First-principles data

When BaSrHfS4 (space group Cmmm) (biaxially strained by -0.5% in the (001) plane) is calculated with DFT-HSE06, the unit cell dimension a is 6.931 angstrom, the length of lattice vector b is 15.33 angstrom, the length of lattice vector c is 6.996 angstrom, the theoretical density is 4.751 g/cm3, the mean distance to the closest neighbouring atom is 2.625 angstrom and the smallest first-neighbour distance of sulfur is 2.459 angstrom.
We ran PBEsol+SOC on Co5CuP (space group P4/mmm) and found that its electronic density of states near the Fermi level (within about 0.2 eV) is 1.433 states/eV per atom, its maximum site-projected spin moment is 1.716 μ_B and its magnitude of the largest atomic orbital magnetic moment is 0.081 μ_B.
We ran DFT-PBEsol on low quartz (silicon(IV) oxide) and found that its ΔE relative to P41212 is 1.50 meV/atom.
We ran SOGGA on ZrGe (zirconium monogermanide) (space group P63/mmc) (wurtzite-type initial configuration) and found that its average volume per atom is 24.4 A^3/atom.
When V8Pt (space group I4/mmm) is calculated with DFT-r2SCAN, the electronic density of states near the Fermi level (within about 0.2 eV) is 1.006 states/eV per atom, the shear modulus (VRH average) is 68.41 GPa, the polycrystalline Young's modulus (Hill) is 185.3 GPa, the c11 is 335.0 GPa, the c12 is 152.5 GPa and the c13 is 158.5 GPa.
When PbFCl-type bismuth(III) oxybromide (-4.5% (001) biaxial strain, out-of-plane dimension fixed) is calculated with rev-vdW-DF2, the directionally averaged hole effective mass (harmonic mean) is 0.847 mₑ, the median optical transition energy is 5.489 eV, the strain energy is 53.59 meV/atom and the ⟨σ∥⟩ (tension positive) is -9.763 GPa.
When NaBaHgSb (space group F-43m) is calculated with DFT (LDA), the Hill-averaged Poisson ratio is 0.343, the vL (polycrystal) is 2.913 km/s, the shear sound speed (polycrystalline) is 1.425 km/s and the θD^el is 154.1 K.
When V7Ir (space group Im-3m) is calculated with DFT-PBEsol, the lowest zone-centre optic mode frequency (negative when imaginary) is 174.1 cm⁻¹.
When tetragonal scheelite bismuth vanadium tetraoxide is calculated with WC, the effective mass of electrons is 1.02 mₑ.
When Li2HgSnS2Se2 (space group Fmm2) is calculated with GW (G₀W₀@r2SCAN), the computed minimum direct band gap is 2.310 eV.
We ran DFT-r2SCAN on Sc5AsTe4 (space group Immm) and found that its formation energy per atom is -1.37 eV per atom.
When ordered Cs2AuAs0.5P0.5 (space group Amm2) (-0.8% [100] uniaxial strain) is calculated with M06, the computed minimum direct band gap is 2.130 eV.
We ran PBEsol+D3(BJ) on CsSnBiBr6 (space group P312) and found that its computed Eg is 2.45 eV.
When Mn2NiGaN (space group P4/mmm) is calculated with MACE-MPA-0 (machine-learned potential) (remark: without LO-TO splitting), the highest optical phonon frequency at Γ is 528 cm⁻¹.
When MoIr3Pt4 (space group I4/mmm) is calculated with r2SCAN-L, the electronic density of states near the Fermi level (within about 0.2 eV) is 1.206 states/eV per atom.
We ran PET-OMAD-S (machine-learned potential) on ordered BeCd0.5Hg0.5Se2 (space group I-42m) and found that its bulk modulus K is 62 GPa.